Computed values

LuScCu₄O₈ (I4̄) by MACE-MPA-0 (machine-learned potential) => G_VRH 62.08 GPa, Young's modulus E in the Hill approximation 165.9 GPa, maximum zone-centre vibrational frequency of the computational cell 577.4 cm-1, enthalpy of mixing ΔH_mix from the I41/a end members ScCu₂O₄ and LuCu₂O₄ 1.539 meV per atom, polycrystalline Poisson's ratio ν (Hill average) 0.336, longitudinal sound speed in the polycrystalline material 6.065 km s⁻¹
YCuHfS₄ (Imma) by PET-OMAD-S (machine-learned potential) => G_VRH 30.58 GPa, Young's modulus E in the Hill approximation 81.13 GPa, polycrystalline Poisson's ratio ν (Hill average) 0.326, longitudinal sound speed in the polycrystalline material 4.748 km s⁻¹, transverse wave speed cT in a polycrystalline solid 2.410 km s⁻¹, Debye characteristic temperature from elastic data 292.9 K
ordered Cd₀.₂₅Hg₀.₇₅Te (I4̄2m) by PBEsol => G_VRH 14.16 GPa, Young's modulus E in the Hill approximation 38.18 GPa, C11 52.70 GPa, C12 36.44 GPa, C13 36.44 GPa, C33 52.61 GPa
In4GaSb3As2 (R3m) by PET-MAD-S 1.6 (machine-learned potential) => G_VRH 23.25 GPa, Young's modulus E in the Hill approximation 60.13 GPa, C11 83.69 GPa, C12 31.76 GPa, C13 27.88 GPa, C33 93.87 GPa
Cd₃HgZn₂Te₆ (Cm) by Stillinger-Weber (force field) => G_VRH 19.15 GPa, Young's modulus E in the Hill approximation 50.46 GPa, polycrystalline Poisson's ratio ν (Hill average) 0.317, longitudinal sound speed in the polycrystalline material 3.393 km s⁻¹, transverse wave speed cT in a polycrystalline solid 1.756 km s⁻¹, Debye characteristic temperature from elastic data 184.4 K
CsKZrF₆ (P312) by PET-MAD-S 1.6 (machine-learned potential) => G_VRH 5.56 GPa, Young's modulus E in the Hill approximation 15.06 GPa, polycrystalline Poisson's ratio ν (Hill average) 0.354, longitudinal sound speed in the polycrystalline material 2.857 km s⁻¹, transverse wave speed cT in a polycrystalline solid 1.358 km s⁻¹, Debye characteristic temperature from elastic data 159.7 K
LiCaYF₆ (P3) by r2SCAN => G_VRH 44.18 GPa, Young's modulus E in the Hill approximation 113.3 GPa, C11 122.4 GPa, C12 55.04 GPa, C13 66.29 GPa
Cs₃La₃Te₂S₄ (P1) by MACE-MPA-0 (machine-learned potential) => G_VRH 11.68 GPa, Young's modulus E in the Hill approximation 30.67 GPa, maximum zone-centre vibrational frequency of the computational cell 215.3 cm-1, enthalpy of mixing ΔH_mix from the R3m end members CsLaTe₂ and CsLaS₂ 27.62 meV per atom, polycrystalline Poisson's ratio ν (Hill average) 0.314, longitudinal sound speed in the polycrystalline material 3.111 km s⁻¹
Hf2Ta3N4 (P-3m1) by SevenNet-0 (machine-learned potential) => G_VRH 53.79 GPa, Young's modulus E in the Hill approximation 151.5 GPa, C11 352.0 GPa, C12 234.1 GPa, C13 242.7 GPa, C33 323.5 GPa
Ti₃Nb₃Ir₂ (Pmm2) by SevenNet-0 (machine-learned potential) => G_VRH 41.50 GPa, Young's modulus E in the Hill approximation 116.5 GPa, polycrystalline Poisson's ratio ν (Hill average) 0.404, longitudinal sound speed in the polycrystalline material 5.044 km s⁻¹, transverse wave speed cT in a polycrystalline solid 2.026 km s⁻¹, Debye characteristic temperature from elastic data 268.0 K
Ba₂NaAuO₄ (P4/mmm) by PBEsol => G_VRH 46.31 GPa, Young's modulus E in the Hill approximation 117.4 GPa, polycrystalline Poisson's ratio ν (Hill average) 0.268, longitudinal sound speed in the polycrystalline material 4.540 km s⁻¹, transverse wave speed cT in a polycrystalline solid 2.558 km s⁻¹
Rb₄AuI₂Cl (P2/m) by SevenNet-l3i5+D3(BJ) (machine-learned potential) => G_VRH 5.02 GPa, Young's modulus E in the Hill approximation 13.35 GPa, polycrystalline Poisson's ratio ν (Hill average) 0.330, longitudinal sound speed in the polycrystalline material 2.240 km s⁻¹, transverse wave speed cT in a polycrystalline solid 1.128 km s⁻¹, Debye characteristic temperature from elastic data 107.0 K
NiPt2Au9 (C2/m) by EAM (force field) => G_VRH 32.53 GPa, Young's modulus E in the Hill approximation 91.88 GPa, maximum zone-centre vibrational frequency of the computational cell 176.9 cm-1, enthalpy of mixing ΔH_mix from the R3̄m end members PtAu₃ and NiAu₃ -2.600 meV per atom, polycrystalline Poisson's ratio ν (Hill average) 0.412, longitudinal sound speed in the polycrystalline material 3.384 km s⁻¹
BaSrZnSeO₆ (F4̄3m) by PBEsol => G_VRH 68.72 GPa, Young's modulus E in the Hill approximation 177.0 GPa, maximum zone-centre vibrational frequency of the computational cell 659.0 cm-1, polycrystalline Poisson's ratio ν (Hill average) 0.288, longitudinal sound speed in the polycrystalline material 5.990 km s⁻¹, transverse wave speed cT in a polycrystalline solid 3.270 km s⁻¹
Ag2GeTe2S (Cmc21) by MACE-MPA-0 (machine-learned potential) => G_VRH 9.55 GPa, Young's modulus E in the Hill approximation 26.38 GPa, maximum zone-centre vibrational frequency of the computational cell 266.1 cm-1, enthalpy of mixing ΔH_mix from the Cmc21 end members Ag₂GeS₃ and Ag₂GeTe₃ 20.8 meV per atom, polycrystalline Poisson's ratio ν (Hill average) 0.381, longitudinal sound speed in the polycrystalline material 3.009 km s⁻¹
Pb₆SSe₅ (C2/m) by GFN1-xTB (tight binding) => G_VRH 48.86 GPa, Young's modulus E in the Hill approximation 126.1 GPa, polycrystalline Poisson's ratio ν (Hill average) 0.290, longitudinal sound speed in the polycrystalline material 4.267 km s⁻¹, transverse wave speed cT in a polycrystalline solid 2.321 km s⁻¹, Debye characteristic temperature from elastic data 261.9 K